Within DFT-r2SCAN, ZrW<sub>2</sub>O<sub>8</sub> (No. 31) is found to have a K/μ of 2.78, a longitudinal elastic wave velocity (v<sub>l</sub>) of 4.78 km/s, a sound velocity v<sub>T</sub> (shear mode) of 2.36 km/s, an average sound speed v<sub>avg</sub> of 2.65 km/s, a Debye temperature θ<sub>D</sub> of 300 K and a κ<sub>ph</sub>,min of 0.77 W/(m·K). Experimentally, ZrW2O8 (phase not stated) has a Debye temperature of 311 K (calorimetric, from Debye T^3 law, 1.8-2.6 K, low-temperature heat capacity).
Ba<sub>4</sub>PdP<sub>2</sub> (No. 122) was studied in r2SCAN+rVV10, where its K/μ equals 1.79, its longitudinal elastic wave velocity (v<sub>l</sub>) equals 3.38 km/s, its sound velocity v<sub>T</sub> (shear mode) equals 1.91 km/s, its average sound speed v<sub>avg</sub> equals 2.13 km/s, its Debye temperature θ<sub>D</sub> equals 198 K and its κ<sub>ph</sub>,min equals 0.39 W/(m·K).